First-principles data

Formula & Space group & Theory & m$_{e}$* [m₀] \\
\hline
Cs3RbNa4Se2Te2 & I4mm & LMBJ & 0.34 \\
hexagonal ScInSe$_{2}$ & P6$_{3}$/mmc, No. 194 & HSE03 & 0.37 \\